Compound	Space group	Case	Method	Remark	Result
In₂Ga₄As₅Sb	#6	neutral indium vacancy (V_In) (next to 4 As), 24-atom supercell	r2SCAN	-	avg. 1NN radial relaxation around the defect (+ outward, − inward) -0.220 Å; largest displacement of a host atom 0.260 Å
Ca₂WO₅(001) surface	#5	21.5 Å thin film	BEEF-vdW	-	ionization potential 5.6 eV
Sc3HfCu2	P4/mmm	(110) surface, 4.5 Å film	HSEsol+SOC	-	calculated E_g 0.0 eV
L12 CoPt₃	-	gold replacing platinum (Au_Pt), 1 out of 24	HSE12s	-	electronic DOS in a window of about ±0.4 eV centered on the Fermi energy 0.505 states/eV per atom; DOS spin polarization near E_F -13.53 %; maximum local spin moment 2.674 μ_B
KGeH₃	#11	-	N12-SX	-	calculated direct band gap 3.236 eV; harmonic average of the effective mass of holes over crystal directions 1.054 m0
Sr₂AgGa	#123	-	PBEsol	-	electronic DOS in a window of about ±0.2 eV centered on the Fermi energy 0.701 states/eV per atom; G_H 19.40 GPa; Hill-averaged Young's modulus 48.70 GPa; second-order elastic constant C11 54.24 GPa; second-order elastic constant C12 21.17 GPa; second-order elastic constant C13 25.05 GPa
MnAlSi	#107	bismuth replacing silicon (Bi_Si), 1 out of 16	AM05	doubtful: the moment doesn't fit the electron count, so bands are partly filled on this k-mesh	total magnetic moment per cell 0.840 μ_B; maximum local spin moment 0.124 μ_B
RuPt₄Pd	#123	-	PET-OMat-S (machine-learned potential)	-	G_H 81.63 GPa; Hill-averaged Young's modulus 219.3 GPa; second-order elastic constant C11 367.8 GPa; second-order elastic constant C12 154.2 GPa; second-order elastic constant C13 187.5 GPa; second-order elastic constant C33 306.5 GPa